Calculated properties

crystal	symmetry	functional	remark	result
ErCo(CN)₆	P6₃/mmc	r²SCAN	4f levels left out	band gap pressure coefficient 16.0 meV/GPa; computed hydrostatic deformation potential of the gap (dE_g/dlnV) -0.92 eV; modulus of hydrostatic compression 57.8 GPa
Cs₂K₄Mg₂O₅	C2/m	HSE	-	computed lowest direct bandgap 3.35 eV; computed energy gap including spin-orbit interaction 3.32 eV
KMnSb	P4/nmm	r²SCAN+rVV10	-	bulk elastic modulus 28 GPa
BaAg₂Sn₂	C2/m	r²SCAN	-	density of states at the Fermi level 0.35 per eV per atom